Task: estimate the optB88-vdW//rev-vdW-DF2 result for the reaction Al(CH3)3* → Al(CH3)2* + CH3* on Al-terminated θ-CuAl2(001) precovered with 1.6 hfac per nm² (1.83 nm² cell, hfac: hexafluoroacetylacetonate) (remark: the same calculation in rev-vdW-DF2 missed its lab check on clean surfaces' barriers; the barrier may be far too high, as the path may not begin at the reactant's lowest pose; the surface itself rearranges; the layer rearranges into a higher form than its reference, and a lower one may exist; the clean surface's cell may differ in width).
Answer: difference in gas-referenced transition-state energy between the covered and clean surfaces (covered − clean) 0.18 eV